Calculated properties

HISS predicts that VRuNi2 (P4/mmm, #123) (remark: without LO-TO splitting) has an ω_max(Γ) of 286 cm-1.
DFT (PBEsol) predicts that SrCaSn (F-43m, #216) has a VRH Poisson's ratio of 0.250, a polycrystalline longitudinal sound velocity of 3.862 km/s, a transverse elastic wave velocity in the polycrystal of 2.229 km/s and an elastic Debye temperature θD of 219.2 K.
DFT (PBEsol) gives HfPb2GeO8 (Cmm2, #35) (lattice parameters set to HfSn2GeO8 values) a frequency of the lowest Γ-point optical mode (negative values denote imaginary frequencies) of -72.47 cm-1.
PET-OMat-S (machine-learned potential) predicts that CsAg2RhF6 (R-3, #148) has a volume of 18.5 A^3/atom.
hybrid DFT (HSE06) predicts that ZrGeSb (P4/nmm, #129) (ε_[001] = -1%, uniaxial) (remark: without LO-TO splitting) has an ω_max(Γ) of 225 cm-1.
DFT (PBEsol) predicts that CaScSe2 (P4/mmm, #123) has an orientationally averaged ρλ figure of merit of 17.09 10⁻¹⁶ Ω m², an in-plane ρλ product of 16.68 10⁻¹⁶ Ω m², a ρλ along the c-axis of 17.98 10⁻¹⁶ Ω m², a VRH Poisson's ratio of 0.235, a polycrystalline longitudinal sound velocity of 5.279 km/s and a transverse elastic wave velocity in the polycrystal of 3.106 km/s.
r2SCAN+D3(BJ)-ATM gives Ca8N4Se (F-43m, #216) an electron effective mass of 1.26 m₀.
SevenNet-0 (machine-learned potential) gives MgAu2ZnAl (P3m1, #156) a C44 of 4.87 GPa, a VRH Poisson's ratio of 0.429, a polycrystalline longitudinal sound velocity of 3.346 km/s, a transverse elastic wave velocity in the polycrystal of 1.176 km/s and an elastic Debye temperature θD of 149.7 K.
PET-OMat-S (machine-learned potential) predicts that MoPt2 (Immm, #71) (ε_[100] = -1%, uniaxial) has a total energy per atom referenced to zero strain of 1.424 meV atom⁻¹ and a uniaxial stress (+ tensile, − compressive) of -2.998 GPa.
hybrid DFT (HSE06) predicts that W3Cr (Cmmm, #65) has a DOS near EF (about ±0.2 eV) of 0.366 states/eV per atom and an average electron speed at the Fermi level of 7.112 10⁵ m/s.
DFT (PBEsol) gives PbGe5Si2 (P3m1, #156) a calculated VBM–CBM gap of 0.00 eV.
DFT (PBEsol) gives NaBaSF (P4/nmm) (+3.6% uniaxial strain along [001], other dimensions held) (remark: without LO-TO splitting) an ω_max(Γ) of 309 cm-1.
r2SCAN+D3(BJ) gives As2Se3 (P-3m1, #164) (+2.4% (0001) biaxial strain, out-of-plane dimension fixed) (remark: without LO-TO splitting) an ω_max(Γ) of 246 cm-1.
MS-B86bl gives PrRhSi (P4/nmm, #129) (remark: 4f moments left out) a DOS near EF (about ±0.2 eV) of 0.632 states/eV per atom, a spin polarization near EF of 46.03 % and a largest on-site spin moment of 0.067 Bohr magnetons.
DFT (PBEsol) gives La5YAu4Hg2 (I4mm) a C33 of 89.24 GPa, a C44 of 21.32 GPa, a VRH Poisson's ratio of 0.375, a polycrystalline longitudinal sound velocity of 3.030 km/s, a transverse elastic wave velocity in the polycrystal of 1.354 km/s and an elastic Debye temperature θD of 153.6 K.
DFT (PBEsol) predicts that ScNbO4 (I41/a) has a heat of formation of -3.13 eV/atom.